{"formula": "sodium orthotitanate", "sg": "P-1", "xc": "r²SCAN with the gap of HSE06, with independent particles", "film extinction coefficient at 633 nm": 0.00, "film RI at 633 nm": 1.70}
{"formula": "β-MgMoO4", "sg": "C2/m", "xc": "r²SCAN with the gap of HSE06, with independent particles", "film extinction coefficient at 633 nm": 0.00, "film RI at 633 nm": 1.97}
{"formula": "Ba3GeO4", "sg": "Pmn21", "xc": "r²SCAN with the gap of HSE06, with independent particles", "film extinction coefficient at 633 nm": 0.00, "film RI at 633 nm": 2.06}
{"formula": "β-tantalum oxide nitride", "sg": "P21/c", "xc": "r²SCAN+rVV10 with the gap of HSE06, with independent particles", "film extinction coefficient at 633 nm": 0.00, "film RI at 633 nm": 2.79}
{"formula": "YMoN3", "sg": "C2/c", "xc": "r²SCAN with the gap of HSE06, with independent particles", "film extinction coefficient at 633 nm": 0.00, "film RI at 633 nm": 2.85}
{"formula": "Y2Mo4O15", "sg": "P21/c", "xc": "r²SCAN with the gap of HSE06, with independent particles", "film extinction coefficient at 633 nm": 0.00, "film RI at 633 nm": 2.01}
{"formula": "Sc2MoO6", "sg": "P321", "xc": "r²SCAN with the gap of HSE06, with independent particles", "film extinction coefficient at 633 nm": 0.00, "film RI at 633 nm": 2.40}
{"formula": "Mg4TeSe2S", "sg": "P-4m2", "xc": "r²SCAN+rVV10 with the gap of HSE06, with independent particles", "film extinction coefficient at 633 nm": 0.00, "film RI at 633 nm": 2.21}
{"formula": "ordered Mg0.25Zn0.75O", "sg": "Cm", "xc": "r²SCAN with the gap of HSE06, with independent particles", "film extinction coefficient at 633 nm": 0.00, "film RI at 633 nm": 1.90}
{"formula": "MgCdSe2", "sg": "P-4m2", "xc": "r²SCAN+rVV10 with the gap of HSE06, with independent particles", "film extinction coefficient at 633 nm": 0.00, "film RI at 633 nm": 2.39}
{"formula": "CdAlSbSe", "sg": "Pmn21", "xc": "r²SCAN+rVV10 with the gap of HSE06, with independent particles", "film extinction coefficient at 633 nm": 0.08, "film RI at 633 nm": 3.18}
{"formula": "Pb4La2O7", "sg": "P-1", "xc": "r²SCAN+rVV10 with the gap of HSE06, with independent particles", "film extinction coefficient at 633 nm": 0.00, "film RI at 633 nm": 2.36}